We ran HSE06 on W3MoO12 (tungsten molybdenum oxide) (I4mm, no. 107) (at 12 GPa) and found that its volumetric change is -6.239 %.